Computed values

Task: estimate the transition-state theory on optB88-vdW//r²SCAN+rVV10 result for the reaction IMe → C5H8N2* (in which its C bonds to the surface's N; IMe = 1,3-dimethylimidazol-2-ylidene) on clean TiN(100) (at a gas pressure of 10 Pa, in a 1.16 nm² simulation cell) (remark: r2SCAN+rVV10 missed its lab check on sticking probabilities; the product can fall back, so it assumes a further step that takes 1 s).
Answer: log10 of the net turnover frequency in s⁻¹ at 150 °C, neglecting competing reactions -4.7, log10 of the net turnover frequency in s⁻¹ at 250 °C, neglecting competing reactions -4.3, log10 of the net turnover frequency in s⁻¹ at 350 °C, neglecting competing reactions -5.7 and log10 of the net turnover frequency in s⁻¹ at 450 °C, neglecting competing reactions -7.0

Task: estimate the transition-state theory on optB88-vdW//r²SCAN+rVV10 result for the reaction O-H* + Hf(NMe2)4 → O-Hf(NMe2)3* + HNMe2 (Hf(NMe2)4 = tetrakis(dimethylamido)hafnium) at a full inhibitor layer of (diethylamino)trimethylsilane (bound by SiMe3(NEt2) + H* → SiC3H9* + C4H11N; 2.5 per nm²) on a-HfO2 (6.7 OH/nm²) (at a gas pressure of 10 Pa, in a 1.19 nm² simulation cell) (remark: not checked against measurements; a surface atom is drawn up, over an unknown barrier; one patch of a glass that a learned potential made; the top may be a constrained point on the way into the layer; with estimated vibrations).
Answer: log10 of the net turnover frequency in s⁻¹ at 150 °C, neglecting competing reactions -10.3, log10 of the net turnover frequency in s⁻¹ at 250 °C, neglecting competing reactions -9.4 and log10 of the net turnover frequency in s⁻¹ at 350 °C, neglecting competing reactions -8.7

Task: estimate the transition-state theory on rev-vdW-DF2//r²SCAN+rVV10 result for the reaction HfCp2Me2 → C12H15Hf* + H* (by C-H scission; HfCp2Me2 = bis(cyclopentadienyl)dimethylhafnium) at a full inhibitor layer of pyridine (bound by pyridine → pyridine*; 2.5 per nm²), less one molecule per cell, on bare Ru(0001) (1.57 nm² cell, gas at 10 Pa) (remark: not checked against measurements; with estimated vibrations).
Answer: log10 of the net turnover frequency in s⁻¹ at 150 °C, neglecting competing reactions 4.1, log10 of the net turnover frequency in s⁻¹ at 250 °C, neglecting competing reactions 4.1 and log10 of the net turnover frequency in s⁻¹ at 350 °C, neglecting competing reactions 4.0

Task: estimate the transition-state theory on r²SCAN+rVV10 result for the reaction Hf(NMe2)4 → Hf(NMe2)3* + NMe2* (Hf(NMe2)4 = tetrakis(dimethylamido)hafnium) at a full inhibitor layer of butylphosphonic acid (bound by BuPO3H2 → PC4H10O3* + ½ H2; 5.9 per nm²) on clean molybdenum (110) surface (at a gas pressure of 10 Pa, in a 1.54 nm² simulation cell) (remark: not checked against measurements; a structure isn't fully relaxed; a surface atom is drawn up, over an unknown barrier; an inhibitor lifts off the surface, over an unknown barrier; from a constrained structure, not a true saddle; includes a rearrangement of the surface; its electronic state is in doubt; the final products' energy is unknown; the inhibitors move aside, over an unknown barrier; the top may be a constrained point on the way into the layer; with estimated vibrations).
Answer: log10 of the net turnover frequency in s⁻¹ at 150 °C, neglecting competing reactions -78.1, log10 of the net turnover frequency in s⁻¹ at 250 °C, neglecting competing reactions -64.3 and log10 of the net turnover frequency in s⁻¹ at 350 °C, neglecting competing reactions -55.0